Task: estimate the r2SCAN+rVV10 result for initially unpassivated iridium (100) surface with oxygen adsorbed to an areal density of 3.4 atoms/nm² (1.18 nm² supercell) (remark: from a provisional projection).
Answer: mean ICOHP per O-Ir bond, added O with 2 Ir neighbors -4.92 eV and average covalent bond order ICOBI between O and Ir for newly added O bonded to 2 Ir 0.62